Task: estimate the HSE06+D3 result for Sn2S3Se (space group C2/m).
Answer: volume per atom 24.3 Å3/atom

Q: What does r2SCAN give for HfTi2VO8 (space group Immm, no. 71)?
A: The volume per atom is 10.8 Å3/atom.